First-principles data

Q: What does DFT (r2SCAN) give for Os diffusion via vacancies in hexagonal ZrB2 in P6/mmm (on the Zr sublattice, in a pair with one Zr vacancy)?
A: The QTAIM charge of Os in the ground-state configuration is 0.15 e, the μ(Os) in the lowest-energy state is 0 μ_B, the ground-state relaxation volume is -10.6 Å3, the minimum Os-B distance in the ground state is 2.44 angstrom and the minimum Os-Zr distance in the ground state is 3.08 angstrom.

Task: estimate the r2SCAN with HSE06 band edges result for Au_{i} in luzonite-type AlGa3As4 (atomically ordered alloy) (remark: a lower state may be missing; spin-orbit coupling matters here, and is left out; less sure for a partly filled d or f shell).
Answer: transition level (+/−) above Ev 1.22 eV and transition level (+/−) below Ec 0.45 eV

Task: estimate the PBE0-D3(BJ)/SMD//B3LYP-D4 result for Ge–Si bond cleavage in GeH2(SiH3)-SiH3 (a cluster model of SiGe) by F⁻ in aqueous solution (4 additional explicit H₂O, etchant at 1 mol L⁻¹, alternative pathway (direct, no adduct) rather than the lowest found) (remark: this method missed its lab check; rough, as a constrained structure stands in for a saddle; ωB97M-V's barriers for Ge and SiGe are far above those from measured etch rates).
Answer: ΔG‡(25 °C, largest rise from reactants or any earlier minimum) 179.6 kJ/mol

Q: What does r2SCAN-D4//ωB97X-D3(BJ) give for the gas-phase ion-pair formation e⁻ + Ge(NMe2) → Ge⁻ + NMe2⁺ (rearranged) + e⁻ (remark: not checked against measurements)?
A: The thermochemical threshold at 0 K is 7.68 eV.

Task: estimate the TASK on r2SCAN geometries result for Al_Cd-doped wurtzite CdSe (P63mc, 1.39% of Cd sites, 2.4×10²⁰ cm⁻³) (non-SOC calculation, ordered array of charge-neutral dopants, undoped r2SCAN+rVV10 cell parameters) (remark: not checked against measurements).
Answer: doping-induced shift of the lowest VBM-derived level -0.271 eV, spectral weight of the lowest sublevel of the split valence band edge 9 %, dopant-induced energy shift of the second-lowest-lying state split from the valence-band edge 0.000 eV and weight of the second-lowest split VBM level in the spectral function 88 %

Q: What does hybrid DFT (HSE06) give for Ta_{i} in hafnon (HfSiO4) (remark: this charge state isn't settled)?
A: The nearest-neighbour Ta–O distance, charge state +5 is 1.79 angstrom, the nearest-neighbour Ta–O distance, charge state +4 is 1.95 angstrom, the nearest-neighbour Ta–O distance, charge state +3 is 2.01 angstrom, the nearest-neighbour Ta–O distance, charge state +2 is 2.08 angstrom, the nearest-neighbour Ta–O distance, charge state +1 is 2.13 angstrom and the nearest-neighbour Ta–O distance, charge state -1 is 2.09 angstrom.

Task: estimate the PBEsol on r2SCAN geometries result for P on Pt's site at the top of the slip by 1/6[11-2] on (111) in Pt in Fm-3m (remark: not checked against measurements; a lower structure may be missing).
Answer: E_seg at the site nearest the fault plane, negative for binding -0.241 eV

Q: What does RPBE-D3//r2SCAN+rVV10 give for SiMe3(NMe2) adsorbed on fluorinated bixbyite In2O3(111), with 10.1 F per nm² (associative (non-dissociative) adsorption at 0.56 nm⁻²) (remark: not checked against measurements; one of several forms of this termination)?
A: The electronic adsorption energy ΔE_ads, exothermic negative is -1.19 eV.

Task: estimate the optB88-vdW on rev-vdW-DF2 geometries result for an ordered monolayer of the thiol C11H22S (R-SH → RS* + ½ H2, R = undec-10-enyl) on bare Ni(111) (5.5 molecules per nm², 2 per cell) (remark: not checked against measurements).
Answer: energy of reaction per attached molecule starting from the unfunctionalised substrate and the gas (negative if downhill) -2.83 eV

Task: estimate the HSE06 on r2SCAN geometries result for an O atom (bonded to 3 Ga and 1 Zn; to 2 Ga and 1 Zn without the defect; 2.80 Å from the defect) at interstitial H (charge -1; as a hydroxyl; nearest metals Ga at 2.4 Å, Ga at 2.6 Å, Ga at 2.9 Å, Zn at 3.0 Å and Ga at 3.1 Å) in amorphous Ga-Zn oxide (Ga:Zn = 2:1) (remark: such values missed their lab check; a learned potential made the glass; metals trap two of the electrons).
Answer: ¹⁷O C_Q 2.34 MHz

Q: What does r2SCAN+rVV10 give for an α-In2Se3-type monolayer of AlGaSe3 (Se-Al-Se-Ga-Se from the bottom) (the polar form is the one with its fourfold metal below, in a form with sixfold metals and the middle anion centred (AbCaB), on its own relaxed lattice) (remark: not checked against measurements)?
A: The relative energy with respect to the polar structure is 158.85 meV per 5-atom cell.

Q: What does LAK with a full core hole on r2SCAN geometries give for an O atom (neighbours Ga at 1.82 Å (which has 4 O), Ga at 1.86 Å (4 O), Zn at 2.03 Å (4 O)) in amorphous Ga-Zn oxide (Ga:Zn = 5:1) (defect-free, quenched sample 8, 1 eV broadening, energy scale calibrated to ZnO's measured peak) (remark: such values missed their lab check; a learned potential made the glass)?
A: The X-ray absorption onset E_onset at the O K edge (0.25 Mb criterion) is 532.49 eV, the absorption-weighted mean photon energy ⟨E⟩ at the O K edge from 528 to 548 eV is 538.58 eV, the energy position of peak 1 of 4 in the O K-edge X-ray absorption near-edge structure is 533.8 eV, the position of the 2nd of 4 oxygen K-edge absorption peaks is 536.2 eV, the O K-edge XANES peak position (peak 3 of 4) is 539.4 eV and the O K-edge NEXAFS peak position (4th of 4) is 546.6 eV.

Q: What does DD-PBE0 on HSE06 geometries give for Cu_{Sn} in rutile SnO2 (0 charge state, S = 3/2, near-C2v symmetry) (remark: the ground state is unsure)?
A: The total spin population on the Cu atoms is 1.09 electrons, the total spin population on the O atoms is 1.92 electrons and the total spin population on the Sn atoms is -0.01 electrons.

Q: What does harmonic transition-state theory on RPBE//rev-vdW-DF2 give for the reaction Rh(CH2CHCHCH2)(Cp)* + O* → Rh(cyclo[CCHCHCHCH])(CH2CHCHCH2)* + OH* on Rh(211) precovered with 7.9 O per nm² (in-plane cell area 1.78 nm²) (remark: the layer rearranges into a higher form than its reference, and a lower one may exist; the barrier may be too high, as the path starts above the reactants' lowest state; the surface itself rearranges; may be too fast, as any rise to the separated fragments isn't counted)?
A: The log10 of the forward rate constant in site⁻¹ s⁻¹ at 200 °C and unit coverages is -5.8, the log10 of the forward rate constant in site⁻¹ s⁻¹ at 300 °C and unit coverages is -2.5 and the log10 of the forward rate constant in site⁻¹ s⁻¹ at 400 °C and unit coverages is -0.2.

Q: What does rev-vdW-DF2 give for the reaction SiH2Br2* → SiHBr2* + H* on Sc/Si-terminated ScSi(010) (axes c < a < b) (remark: it probably has a faster way to split; further bonds break past the saddle)?
A: The silicon-hydrogen distance in the activated complex (bond being broken) is 2.31 angstrom, the magnitude of the TS imaginary frequency with the slab atoms held fixed is 644 cm-1, the total net Bader charge of the adsorbed species in the TS geometry is -1.86 e and the ΔE_ZPE‡ for the forward reaction is -0.09 eV.

Task: estimate the DD-PBE0 on HSE06 geometries result for the F_{O}–In_{Hf} pair in monoclinic HfO2 in P21/c (charge -1, spin 1/2, on the O site with 3 Hf at a mean 2.08 Å, about C1 symmetry, nucleus: O with 3 Hf at 2.07 to 2.19 Å and 1 In at 2.41 Å, 2.41 Å from the atom with the most spin) (remark: this charge is never the stable one).
Answer: a_iso(¹⁷O) -77.1 MHz, A_dip(¹⁷O) (A∥ = A_iso + 2A_dip) -3.48 MHz, eQV_zz/h at the ¹⁷O nucleus -0.99 MHz and atomic spin population (Voronoi partitioning) 0.053 electrons

Q: What does r2SCAN on r2SCAN+rVV10 geometries give for the reaction Ge-Se + H2 → Ge-H + H-Se of one molecule with one Ge-Se bond in amorphous GeSe (lowest found in a search over such bonds) (remark: the same calculation in r2SCAN+rVV10 missed its lab check on reaction energies; a learned potential made the glass)?
A: The energy change on reaction, starting from the free gas and the gas-free glass (negative when favoured) is 0.18 eV.

Q: What does LAK on r2SCAN geometries give for an O atom (bonded to 2 In and 1 Ga at 1.96 to 2.11 Å) in a-InGaZnO (In:Ga:Zn = 4:1:1) (quenched structure 6, no defects) (remark: such values missed their lab check; a learned potential made the glass)?
A: The ¹⁷O C_Q is 2.86 MHz.

Q: What does HSE06 ΔSCF on r2SCAN+rVV10 geometries give for an O atom (in C5CrO5; bonded to C) of the adsorbed product of the step Cr(CO)6 → Cr(CO)5* + CO on low-cristobalite SiO2 (101) facet terminated by single silanols at 4.9/nm² (adsorption density 0.61 nm⁻²) (remark: its lab check passed, but had no case like this; the product may have lower forms)?
A: The O 1s binding energy (referenced to the vacuum level of the adsorbate-free surface, calibrated to one measured line) is 538.23 eV and the ΔEB(O 1s) relative to the substrate line is 0.28 eV.

Q: What does r2SCAN+rVV10 give for the band of the antisymmetric C-H stretch of CH3 bonded to Ga (2 modes per cell) at the reacting site after the step AlMe2* → AlMe* + Me* (earlier: AlMe3 monomer dissociates at its bond to Me) on bare amorphous-InGaZnO4 surface (in-plane cell area of 1.2 nm²) (remark: such values missed their lab check in r2SCAN+rVV10; one small patch, and a learned potential made the glass; the product may have lower forms)?
A: The intensity-weighted mean harmonic frequency is 3123 cm-1, the anharmonicity-corrected wavenumber (Morse model) is 2995 cm-1 and the harmonic wavenumber ν̃ of the deuterated analogue (D instead of H) is 2311 cm-1.

Q: What does ωB97M-V/C-PCM//B3LYP-D4 give for Zr–O bond cleavage in Zr(OH)3-OZr(OH)3 (ZrO2 cluster model) by HF2⁻ and NH4⁺ in aqueous solution (with 3 extra waters treated explicitly, 1 mol L⁻¹ preassembled etchant, metal first coordinates the incoming group) (remark: this method missed its lab check; includes the metal's uptake of water; the metal may hold too few waters; forms with a further bridge, which can be much lower, were left out)?
A: The relative Gibbs energy of the pre-reactive complex (25 °C, separated reactants as zero) is -99.0 kJ/mol, the Gibbs free energy change at 25 °C from the separated reactants to transition state 1 (Zr-F bond-forming step) is -92.7 kJ/mol, the Gibbs energy change at 25 °C from the separated reactants to the first intermediate (bond uncleaved, metal bearing a new group other than water) is -171.2 kJ/mol, the G(TS2) − G(separated reactants), Zr–F forming, Zr–O breaking, 25 °C is -137.5 kJ/mol, the relative Gibbs energy ΔG of INT2 (bond uncleaved, incoming non-water group bound to the metal, 25 °C, separated reactants as zero) is -212.9 kJ/mol and the free energy of the third transition state (2 hydrogen transfers) relative to the isolated reactants at 25 °C is -170.5 kJ/mol.

Q: What does harmonic transition-state theory on optB88-vdW//rev-vdW-DF2 give for MoO2Br2(ads) → MoOBr2(ads) + O(ads) on MoSi2(112) (tetragonal, Si termination, Br precoverage 6.5 nm⁻²) (in-plane cell area 1.24 nm²) (remark: the same calculation in rev-vdW-DF2 missed its lab check on clean surfaces' barriers; the layer has a lower arrangement that the search missed; the saddle has no imaginary mode on a rigid slab; the surface itself rearranges; may be too fast, as any rise to the separated fragments isn't counted)?
A: The log10 γ (reaction probability per gas-phase collision with the surface, no blocking by the layer, 300 °C) is 0.0.

Task: estimate the rev-vdW-DF2 result for an ordered monolayer of the silanetriol C11H24O3Si (O-H* + R-Si(OH)3 → O-Si(OH)2R* + H2O, R = undec-10-enyl) on 4H-SiC(0001), with one OH on each top Si atom (surface density 4.88 molecules per nm², 2 in each cell) (remark: not checked against measurements; on the hexagonally stacked one of this polytype's two terraces; the silanes aren't cross-linked).
Answer: energy of reaction per attached molecule starting from the unfunctionalised substrate and the gas (negative if downhill) -0.66 eV and monolayer formation energy per unit area from the uncoated surface and the gas (negative if favourable) -3.2 eV/nm²

Task: estimate the RPBE//r2SCAN+rVV10 result for the reaction Al* + 3 F* + Hacnac(g) → Al vacancy + AlF2(acnac)(g) + HF(g) (acnac = 4-iminopent-2-en-2-olate) at a top Al atom (originally bonded to 6 F) on α-AlF3(01-12) at its sixfold-coordinated site (surface area of 1.92 nm² per cell) (remark: r2SCAN+rVV10 missed its lab check on which materials etch).
Answer: overall reaction energy per removed atom 2.53 eV